r2SCAN predicts that an extra Rh atom in amorphous Hf2Si2O5N2 (charge -1, mean over cells' lowest sites) (remark: this method missed its lab check; a learned potential made the glass) has a shortest Rh–X distance (X = any atom) of 2.04 angstrom.

r2SCAN predicts that an extra Rh atom in borophosphosilicate glass with three B and two P to 14 Si (charge -1, mean over cells' lowest sites) (remark: this method missed its lab check; the glass is a bond-switching model) has a shortest Rh–X distance (X = any atom) of 2.04 angstrom.

r2SCAN predicts that an Rh atom inserted into amorphous As2Se3 (charge +3 e, most stable site in each amorphous cell, cell-averaged) (remark: this method missed its lab check; a learned potential made the glass; the guest binds to a flaw of the glass in some cells) has a shortest Rh–X distance (X = any atom) of 2.42 angstrom.

r2SCAN gives interstitial Rh in a bond-switching model of normal-density amorphous SiO2 (charge +2 e, most stable site in each amorphous cell, cell-averaged) (remark: this method missed its lab check; the glass is a bond-switching model) a shortest Rh–X distance (X = any atom) of 2.06 angstrom.

r2SCAN gives an extra Rh atom in organosilicate glass (SiCOH) with CH2 as a quarter of its bridges (charge 0 e, most stable site in each amorphous cell, cell-averaged) (remark: this method missed its lab check; the glass is a bond-switching model) a shortest Rh–X distance (X = any atom) of 1.86 angstrom.